First-principles data

DFT (r2SCAN) run on SrAl₃Ge₂ in P6̄m2 finished: ρ = 3.75 g/cm³, formation energy ΔE_cp relative to the most competing phases = 194 meV/atom, crystal binding energy relative to isolated atoms = 3.60 eV per atom, DOS at the Fermi level = 0.28 per eV per atom
r2SCANh run on GaTiTaO₆ in P4₂nm finished: formation energy = -2.90 eV per atom